formula, space group, theory, result
monoclinic CmO(OH), "P21/m, #11", DFT (r2SCAN), atomic volume 12.3 Å³/atom
tetragonal NbRu4Sn3, "I4/mmm, #139", DFT (r2SCAN), Ru quadrupolar coupling magnitude 18.4 MHz; max. NQR freq. (Ru) 5.50 MHz
monoclinic CaOsBr6, "C2/m, #12", r2SCAN+rVV10, hole effective mass at 5° from the c axis 1.3 m0; hole effective mass along [010] 6.4 m0; hole effective mass at 5 degrees from the direction perpendicular to the bc plane 8.9 m0
Cs3K2CuP2, R-3m, r2SCAN+rVV10, energy above hull (E_hull) 0.0 meV per atom; E_coh 2.33 eV per atom; mass per unit volume 3.86 g/cm^3
Nb2Mo4Al3C3, C2/c, DFT (r2SCAN), occupation n_2p per C atom 3.1; EF-referenced center of mass of the occupied C 2p partial DOS -5.39 eV
tetragonal SrCaMo2O8, "I-4m2, #119", DFT (r2SCAN), modulus of rigidity (G) 25.9 GPa; Young's modulus E 69.3 GPa; transverse contraction ratio 0.34; mass per unit volume 3.91 g/cm^3; incompressibility K 71.6 GPa; universal anisotropy factor AU 3.6
tetragonal ordered Sr0.5Ca1.5Zn, "P4mm, #99", DFT (r2SCAN), 450 nm reflectance 51 %; 550 nm reflectance 74 %; 633 nm reflectance 76 %; 650 nm reflectance 76 %
monoclinic RbFeH4, "C2/m, #12", DFT (r2SCAN), energy above hull (E_hull) 72 meV per atom; E_coh 2.49 eV per atom; mass per unit volume 3.21 g/cm^3